DFT results

r²SCAN+rVV10 run on one H2 molecule on free-standing graphene with a six-atom hole (one ring) whose 6 rim atoms are replaced by N (remark: r2SCAN+rVV10 missed its lab check on the few such cases measured; one such state, which may not be the lowest) finished: energy relative to the free gas (dissociated and chemisorbed) = -1.81 eV